Calculated properties

formula; space group; system; theory; remark; result
hexagonal V2CSb; P63/mmc; -; PBEsol; without LO-TO splitting; ω_max(Γ) 671 cm^-1
Mg2STe; P3m1; at 4 GPa; HSE06; -; calculated VBM–CBM gap 2.51 eV
trigonal KLiCdS2; P3m1; -; MS1; -; average electron effective mass 0.26 m_e
MoNb2CN2; I4/mmm; -; PBEsol; -; V/N 10.5 Å³/atom
orthorhombic YAlO3; Pnma; +2.4% uniaxial strain along [100], other dimensions held; DD-r²SCANH; -; calculated lowest direct bandgap 8.661 eV
trigonal Al2NP; P3m1; at 4.5 GPa; HSE06; -; calculated lowest direct bandgap 0.225 eV
orthorhombic BaZnO2; Cmcm; -; r2SCAN; -; ε(0) 17.1
PbBiO2F; P21/m; -0.75% uniaxial strain along [001]; r2SCAN; -; calculated lowest direct bandgap 2.872 eV
Li2ClBr; P-4m2; at 1 GPa; AM05; -; calculated VBM–CBM gap 5.38 eV
trigonal PbGe8Si3; P3m1; -; GFN1-xTB (tight binding); -; bulk modulus B 65 GPa
tetragonal La3AuCu2; P4/mmm; -; PET-OMAD-S (machine-learned potential); -; V/N 23.9 Å³/atom
triclinic Mg4Sb5As3; P1; -; PBEsol; -; bulk modulus B 36 GPa
Pd4Pt2Ge3; Amm2; -; PBEsol; -; calculated VBM–CBM gap 0.00 eV
tetragonal CuMg2GaS4; I-4; -; r2SCAN; -; calculated VBM–CBM gap 2.11 eV
hexagonal CrP2; P-6m2; -; PBEsol; -; formation energy from the elements -0.45 eV/atom
rhombohedral BeHgMg2S4; R3m; -; PBEsol; doubtful; "direction-averaged optical dielectric constant 5.490; long-wavelength index of refraction (isotropic average) 2.343"
monoclinic TaNbC; Cm; -; PET-OMAD-S (machine-learned potential); -; V/N 13.7 Å³/atom
Mg4TeO3; P63mc; -; mBJ; -; average electron effective mass 0.34 m_e
tetragonal Li2BaTiO4; I-42m; +1.5% uniaxial strain along [001], other dimensions held; PET-OMAD-S (machine-learned potential); -; "energy difference ΔE with respect to the unstrained lattice 0.890 meV atom⁻¹; uniaxial tensile stress (negative in compression) 1.423 GPa"
SrReGe; P4/nmm; -; HSE06; -; calculated VBM–CBM gap 0.00 eV
tetragonal Mg4La5Y3; I4/mmm; -; PBEsol; -; formation energy from the elements -0.05 eV/atom
K3RbMgAs2; R3m; -; PBEsol; -; formation energy from the elements -0.38 eV/atom
tetragonal Cs2CaMgBi2; P-4m2; -; PBEsol; -; formation energy from the elements -0.64 eV/atom
trigonal Mo2SSe2Te; P3m1; on the lattice of Sn2SSe2Te; r2SCAN; -; "average DOS within approximately ±0.2 eV of the Fermi level 0.542 states/eV per atom; near-EF spin polarization 95.70 %; highest spin magnetic moment among all atomic sites 2.129 Bohr magnetons"
tetragonal Ca3Zn2Ga; P4/mmm; +1% biaxial strain in the (100) plane, other dimensions held; HSE06; -; calculated VBM–CBM gap 0.00 eV
CuAuGaBO4; I-4; -; MACE-MPA-0 (machine-learned potential); -; lowest zone-center optical phonon frequency (negative if imaginary) -56.52 cm^-1
Cs2KInBr4; P2/m; -; LDA; -; mh* (harmonic average over directions) 1.172 m_e
hexagonal HfIrGe; P-6m2; -; vdW-DF-cx; -; V/N 16.3 Å³/atom
Ir2AlSi; Fm-3m; -; PBEsol; without LO-TO splitting; ω_max(Γ) 333 cm^-1
monoclinic LuAsS2; Cm; -; PBEsol; -; "shear sound speed (polycrystalline) 1.731 km s⁻¹; Debye temperature derived from elastic moduli 197.7 K"
orthorhombic Ta4Pt; Fmmm; -; HSE06; -; average DOS within approximately ±0.4 eV of the Fermi level 0.772 states/eV per atom
tetragonal SnSSe; I41md; +0.5% uniaxial strain along [110]; BLYP; -; calculated lowest direct bandgap 0.723 eV